DFT results

Task: estimate the transition-state theory on RPBE with r2SCAN+rVV10's prefactor result for a single Cu atom adsorbed on a pseudomorphic Pd bilayer on Mo(110) (remark: not checked against measurements; the adatom is partly embedded, or the surface buckles under it; probably depends on the cell's size; the added element's arrangement is assumed).
Answer: rate per path of hopping in the easiest direction (25 °C) 330000 s⁻¹, rate per path of hopping in the easiest direction (100 °C) 8.6e+06 s⁻¹, rate per path of hopping in the easiest direction (250 °C) 3.5e+08 s⁻¹ and rate per path of hopping in the easiest direction (400 °C) 2.8e+09 s⁻¹

Q: What does r2SCAN+rVV10 give for Al,Ce-codoped polar orthorhombic (Pca2_1) Hf0.5Zr0.5O2 with Al on 12.5% and Ce on 6.25% of the cation sites and compensating vacancies on 3.12% of the O sites (stress-free, one quasi-random Hf13Zr13Al4Ce2O62 cell, single domain, axis 1 the long one and 3 along the polarization as counted from fluorite) (remark: not checked against measurements)?
A: The elastic constant C44 is 68 GPa, the elastic constant C55 is 56 GPa and the elastic constant C66 is 87 GPa.

Q: What does DFT-r2SCAN give for an In atom (bonded to 5 O; 2.69 Å from the defect) at interstitial H (charge +1; as a hydroxyl; nearest metals Zn at 2.2 Å, Ga at 2.4 Å, Zn at 2.6 Å, Zn at 2.7 Å and In at 2.7 Å) in amorphous InGaZnO4 generated with a cooling rate of 270 K/ps (remark: not checked against measurements; a learned potential made the glass; without the cell's charged background, about 0.2 eV higher per unit of positive charge; with the core hole its sign may differ)?
A: The initial-state In 1s binding-energy shift (relative to its element's mean in the defect-free film) is 0.49 eV and the initial-state In 1s binding-energy shift (relative to the same atom without the defect) is 0.43 eV.

Task: estimate the HSE06 ΔSCF on r2SCAN geometries result for the P–O complex (P_Ge–O_i) in zinc-blende SiGe (an ordered alloy, charge +1, atom: O with 1 Si at 1.60 Å and 1 Ge at 1.81 Å, part of the defect) (remark: such values missed their lab check; one k-point can split like atoms by about 0.3 eV).
Answer: core-level O 1s binding-energy shift (relative to interstitial O at charge 0) 0.48 eV

Task: estimate the PBE0-D3(BJ)//ωB97X-D3(BJ) result for the gas-phase dissociative ionization e⁻ + LuI2 → LuI + I⁺ + 2 e⁻ (remark: not checked against measurements; includes a large, rough spin-orbit shift).
Answer: thermochemical threshold energy at 0 K 13.58 eV

Task: estimate the DFT-r2SCAN result for an In atom (bonded to 5 O; 2.99 Å from the defect) at interstitial H (charge -1; as H on metal; nearest metals Ga at 1.7 Å, In at 1.9 Å, In at 3.0 Å, Ga at 3.0 Å and In at 3.2 Å) in a-InGaZnO (In:Ga:Zn = 2:1:2) (remark: such values missed their lab check, which had only other elements; a learned potential made the glass; usually not the lowest form at this charge).
Answer: quadrupole coupling C_Q of ¹¹⁵In 165 MHz and field-gradient asymmetry η 0.66

Task: estimate the transition-state theory on r2SCAN+rVV10 (no better than guessing on published processes) result for the initial uptake of HfCl4 with no inhibitor on TiN(111), with a full layer of NH in the places of the next N versus amorphous SiO2 with 4.1 OH per nm² (precursor at 10 Pa) (remark: this method missed its lab check on sticking probabilities; first steps on ideal surfaces, not a film's selectivity; one patch of a glass that a learned potential made; the slab has a lower form; this approach missed its lab check on selectivity).
Answer: log10 of the uptake rate on NH-covered TiN over that on SiO2 (150 °C) 0.0, log10 of the uptake rate on NH-covered TiN over that on SiO2 (250 °C) 0.0 and log10 of the uptake rate on NH-covered TiN over that on SiO2 (350 °C) 0.0

Q: What does RPBE//rev-vdW-DF2 give for CH3CCH on the (111) surface of copper (remark: the same calculation in rev-vdW-DF2 missed its lab check)?
A: The adsorption energy (negative if bound) is -0.47 eV and the formation energy (against CH4(g) and H2(g)) is 4.50 eV.

Task: estimate the a collision-limit estimate on ωB97M-V//PBE0-D3(BJ) with Lindemann falloff result for the gas-phase reaction cyclo[C(CCH)CHCHCHCHCH] → cyclo[C(CCH)CHCCHCHCH] + H (remark: not checked against measurements).
Answer: log10 of an upper bound on the rate constant in s⁻¹ (300 °C, in 100 Pa of N2) -26.1

Task: estimate the ωB97M-V//ωB97X-D3(BJ) result for gaseous Fe(CO)(NO)2 (name: carbonyldinitrosyliron) (remark: spin-contaminated).
Answer: N 2p share of the orbital emptied by vertical ionization 47 %, O 2p share of the orbital emptied by vertical ionization 31 %, Fe 3d share of the orbital emptied by vertical ionization 12 %, C 2p share of the orbital emptied by vertical ionization 6 %, share of the orbital emptied by vertical ionization that lies outside the free atoms' occupied shells 4 % and root-mean-square radius of the orbital emptied by vertical ionization 2.2 Å

Task: estimate the DFT-r2SCAN result for a Ga vacancy near the a-Al2O3/a-InGaZnO4 heterojunction (0.4 Å into the amorphous InGaZnO4 from interface 1) (remark: one site in one model; one charge is only metastable; the glass itself may hold the carrier; includes a wider rearrangement of the stack; the same calculation in HSE06 missed its lab check).
Answer: transition level above valence band of amorphous InGaZnO4 (+2/+1) -0.39 eV

Q: What does r2SCAN on HSE06 geometries give for Ni on Hf's site in monoclinic HfO2 in P21/c (charge -2, spin 1, about C1 symmetry, nucleus: Ni with 4 O at 1.97 to 2.20 Å, part of the defect and with the most spin) (remark: transition-metal guests' couplings missed their lab check; the orbital term is left out, and may be large)?
A: The axial ⁶¹Ni hyperfine coupling b (A∥ = a + 2b) is 3.23 MHz.

Q: What does scalar-relativistic r2SCAN give for the Zr + Ag system (two neutral atoms in free space) (lowest electronic state found, spin-unrestricted)?
A: The expectation value of S² (2.2 Å apart) is 3.77 and the expectation value of S² (2.4 Å apart) is 3.77.

Q: What does DFT-r2SCAN give for substitutional Si on Ru sites at the RuAl(110)/TiN(111) interface (N-terminated TiN) (one solute atom per 1.64 nm², matched at 13:21 surface cells, rotated by 11.3°, TiN strained by 1.7% and -1.2%) (remark: not checked against measurements; an idealized interface, with no sites tried inside the TiN; the host has moments that may be an artifact; may not be fully relaxed)?
A: The free-surface segregation energy from a substitutional site in bulk RuAl (negative if bound) (solute on the TiN fracture surface) is -1.71 eV.

Q: What does transition-state theory on rev-vdW-DF2//r2SCAN+rVV10 give for the reaction MoO2Br2 → MoO2Br* + Br* at a full inhibitor layer of acetylacetone (enol) (bound by Hacac → C5H7O2* + ½ H2; 3.4 per nm²) on bare TiN(100) surface (1.78 nm² cell, gas at 10 Pa) (remark: not checked against measurements; from a constrained structure, not a true saddle; its electronic state is in doubt; the adsorbed precursor is ionized, so this holds only at about one per cell; the product can fall back, so it assumes a further step that takes 1 s; with estimated vibrations)?
A: The log10 of the net rate per site in s⁻¹, ignoring competing reactions (250 °C) is -11.7, the log10 of the net rate per site in s⁻¹, ignoring competing reactions (400 °C) is -12.2 and the log10 of the net rate per site in s⁻¹, ignoring competing reactions (550 °C) is -12.6.

Task: estimate the PBE0-D3(BJ)//ωB97X-D3(BJ) (ωB97X-V for some structures) result for a ligand-transfer intermediate in the gas-phase reaction MoOF4 + Al(CH3)3 → MoO(CH3)F3 + Al(CH3)2F (singlet, with both the old and the new bonds) (remark: not checked against measurements).
Answer: enthalpy at 298 K relative to the separated reactants -65.1 kJ/mol

Task: estimate the B2GP-PLYP-D3(BJ)//ωB97X-D3(BJ) result for dissociative electron ionisation of an isolated MoSF4 molecule into MoF4⁺, atomic sulfur and 2 outgoing electrons (remark: not checked against measurements).
Answer: thermochemical threshold energy at 0 K 13.57 eV

Task: estimate the r2SCAN+rVV10 result for Se substituting for W in free-standing monolayer 2H-WSe2 (remark: an unsure charge correction; such values missed their lab check).
Answer: transition level above valence band (-1/-2) 2.25 eV, transition level below conduction band (-1/-2) -0.54 eV and transition level relative to the vacuum level (-1/-2) -3.10 eV

Q: What does r2SCAN with HSE06 band edges give for Si substituting for Ga in corundum-type Ga2O3 (remark: this method missed its lab check)?
A: The highest stable charge is 1 e and the lowest stable charge is 0.00 e.

Task: estimate the transition-state theory on rev-vdW-DF2//r2SCAN+rVV10 result for the reaction O-H* + Ru(tmm)(CO)3 → O-Ru(CO)3(tmm·H)* (Ru(tmm)(CO)3 = tricarbonyl(trimethylenemethane)ruthenium) at a full inhibitor layer of 1,2,4-triazole (bound by triazole + OH* → C2H2N3* + H2O; 3.4 per nm²), less one molecule per cell, on amorphous SiO2 surface bearing 4.1 OH groups per nm² (1.45 nm² cell, gas at 10 Pa) (remark: not checked against measurements; one patch of a glass that a learned potential made; the product can fall back, so it assumes a further step that takes 1 s; the slab has a lower form; with estimated vibrations).
Answer: log10 of the net rate per site in s⁻¹, ignoring competing reactions (150 °C) -13.3, log10 of the net rate per site in s⁻¹, ignoring competing reactions (250 °C) -13.5 and log10 of the net rate per site in s⁻¹, ignoring competing reactions (350 °C) -13.6

Q: What does PBEsol + Boltzmann transport with a constant mean free path give for the lanthanum palladium phosphide LaPdP in P63/mmc (r2SCAN structure) (remark: the same calculation in r2SCAN missed its lab check; the mean Hall coefficient's sign depends on the scattering that is assumed; so anisotropic that a polycrystal's value can lie far from the mean)?
A: The ordinary weak-field Hall coefficient at 295 K (negative if electron-like) (field along a) is -11.0 ×10⁻¹⁰ m³/C, the ordinary weak-field Hall coefficient at 295 K (negative if electron-like) (field along c) is -2.16 ×10⁻¹⁰ m³/C and the ordinary weak-field Hall coefficient at 295 K (negative if electron-like) (averaged over directions) is -8.04 ×10⁻¹⁰ m³/C.

Q: What does ωB97X-D3(BJ) give for gaseous Ga(SiH3)2⁺ (singlet, cation of: bis(silyl)gallium)?
A: The Ga-Si distance (center to ligand) is 2.411 Å and the Si-Ga-Si angle is 180 degrees.

Task: estimate the RPBE result for Pd2Al3 intermetallic in P-3m1 (D513 structure, in tension along [0001], other stresses relaxed).
Answer: true tensile stress (at 1% tensile strain) 1.92 GPa, true tensile stress (at 2.5% tensile strain) 4.51 GPa, true tensile stress (at 5% tensile strain) 7.70 GPa, true tensile stress (at 7.5% tensile strain) 9.91 GPa, true tensile stress (at 10% tensile strain) 11.4 GPa and true tensile stress (at 12.5% tensile strain) 12.6 GPa

Q: What does r2SCAN+rVV10 give for HfO2:Lu (Pca2₁, 6.25% cation-site substitution, 1.56% of O sites vacant for charge balance) (stress-free, one quasi-random Hf30Lu2O63 cell, uniform polarization reversal with the polar and spacer layers swapping roles)?
A: The mean travel of the anions relative to the cations is 0.545 Å and the effective charge of an anion over its travel is -1.94 e.

Q: What does ωB97M-V//ωB97X-D3(BJ) give for the gas-phase dissociation Zr(OMe) → Zr + OCH3 (remark: not checked against measurements; an atom's spin-orbit lowering may be too small)?
A: The bond dissociation energy at 0 K is 4.73 eV.

Q: What does ωB97M-V/C-PCM//B3LYP-D4 with no outer waters and a literature proton hydration energy give for the aqueous half-reaction [Cu(CH4N2O)(H2O)5]²⁺ + e⁻ ⇌ [Cu(CH4N2O)(H2O)2]⁺ + 3 H2O (ligand, in any protonation state: urea) (remark: the same calculation in ωB97M-V/SMD missed its lab check)?
A: The standard reduction potential vs SHE is 0.80 V.

Q: What does LC-ωPBE-D3(BJ)/SMD//B3LYP-D4 give for the aqueous reaction H3PO4 + Si(OH)3(OSiF(OSi(OH)3)2) → SiF(OSi(OH)3)2(OP(O)(OH)2) + Si(OH)4 (undissociated molecules at 1 mol/L in pure water, no explicit solvent) (remark: checked against only a few measurements)?
A: The Gibbs energy of reaction at 25 °C is 1.6 kJ/mol.

Q: What does r2SCAN+rVV10//rev-vdW-DF2 give for the reaction cyclo[C(CH2CH3)(SiCl2)CHCHCHCH]* → (EtCp)* + SiCl2* on Si-terminated CoSi2(111) (remark: the same calculation in rev-vdW-DF2 missed its lab check)?
A: The activation barrier from the adsorbed reactant is 0.90 eV.

Task: estimate the ωB97X-D3(BJ) result for gaseous YCl2(OiPr) (name: dichloro(isopropoxo)yttrium).
Answer: zero-point energy 2.733 eV

Q: What does DFT-HSE06 give for an N vacancy near the interface of Si3N4 on Si(001) (3.2 Å into the amorphous Si3N4 from interface 1, at a site bonded to 3 Si) (remark: one site in one model)?
A: The net spin moment (charge state 0) is 1 μB, the shortest distance across the vacancy, Si-Si (charge state 0) is 2.58 Å and the largest Hirshfeld spin of one atom, on Si (charge state 0) is 0.57 μB.

Task: estimate the RPBE//r2SCAN+rVV10 result for gaseous AlF(C2H5)2 (remark: only r2SCAN+rVV10 has a lab check's verdict).
Answer: dimerisation energy (per dimer, negative if bound) -1.28 eV

Task: estimate the DFT-r2SCAN result for a Zn atom (bonded to 4 O; 3.43 Å from the defect) at an O vacancy (charge 0; the missing O was bonded to 2 In, 1 Ga and 1 Zn; nearest metals Ga at 1.7 Å, In at 2.1 Å, In at 2.4 Å, Zn at 2.7 Å and Zn at 2.9 Å) in amorphous In-Ga-Zn oxide (In:Ga:Zn = 2:1:3) (remark: such values missed their lab check; a learned potential made the glass; it may ionize in a larger cell).
Answer: quadrupole coupling C_Q of ⁶⁷Zn 21.3 MHz and field-gradient asymmetry η 0.77